Calculated properties

1. ZrSSe (space group C2/m), sheet, 1 layer: r2SCAN+D3(BJ) electron affinity 5.28 eV
2. (100) Hf4CP4 surface (space group I4/mmm, no. 139), 6.8-Å-thick slab: PBEsol surface energy γ 0.99 J m⁻²
3. Si7Ge5N16 (space group P1, no. 1), cerium at the germanium position (site 1 of 5), 1-in-5 replacement: PBEsol (remark: doubtful) substitutional energy -0.51 eV
4. HfSnS2Se2 (space group Pm, no. 6): PBE+D3(BJ) lattice parameter a 5.985 angstrom, b-axis lattice constant 3.678 angstrom, length of lattice vector c 6.526 angstrom, mass per unit volume 6.003 g/cm3, mean NN distance 2.580 angstrom, β angle of the conventional unit cell 91.08 °
5. (0001) lutetium fluoride surface (space group P-3c1, no. 165), 10.3-Å-thick slab: PBE surface energy γ 0.42 J m⁻²
6. Mg3NP (space group Pnma), (100) surface, 8.9 Å film: PBE computed Eg (direct) 0.978 eV
7. Sn4SeS7 (space group R3m): PET-OMat-S (machine-learned potential) K0 37 GPa
8. V6SiAs (space group Pm-3), Al substituting for As, 1 in 4: PBE (remark: doubtful) DOS near EF (about ±0.4 eV) 1.050 states/eV per atom
9. (010) marcasite-type osmium diphosphide surface, 17.7-Å-thick slab: PET-OMAD-S (machine-learned potential) surface energy γ 2.05 J m⁻²
10. (11-20) NiCu2Al4 surface (space group R3m, no. 160), 5.5-Å-thick slab: PBE work function φ 4.29 eV
11. Hf2Ta2NbC5 (space group C2/m): PBEsol DOS near EF (about ±0.4 eV) 0.287 states/eV per atom
12. (11-20) Y3AlN4 surface (space group R-3m, no. 166), 5.0-Å-thick slab: r²SCAN surface energy γ 2.38 J m⁻²